Within r2SCAN on HSE06 geometries, a C_Si-Zn_Si pair in diamond cubic Si (Fd-3m, #227) (charge -1, spin 1/2, about Cs symmetry, nucleus: Si with 4 Si at 2.36 to 2.37 Å, 3.88 Å from the atom with the most spin, mean of 2 alike) (remark: the isotropic part lacks core polarization) is found to have a Si-29 contact hyperfine constant of -9.48 MHz and a b(²⁹Si) (A∥ = a + 2b) of -2.45 MHz.